compound, symmetry, system, functional, result
Ge2 S5 Sb2, -, "nanosheet, parallel-stacked bilayer, S on top of Sb", PBE0@PBE, ionisation energy 5.87 eV
yttrium germanide YGe₂, "P6/mmm, no. 191", -, DFT (r2SCAN), ΔHf -0.54 eV per atom
Bi1 Sb1 Te3, -, "nanosheet, bilayer, 180° twist, Te on top of Te", DFT (LDA), calculated E_gap 0.57 eV
intermetallic CoPtNi, "P3m1, no. 156", -, DFT (PBEsol), cell length a 2.617 Å; lattice parameter c 6.210 Å; crystal density 14.09 g/cm^3; average nearest-neighbor distance ⟨dNN⟩ 2.481 Å; average distance d_avg from Pt to the 12 nearest atoms 2.629 Å